crystal  system  method  shortest bond from adsorbate O to surface Co [Å]
tBuCOOH adsorbed on bare Co(0001)  1.19 intact molecules per nm²  vdW-DF2  2.14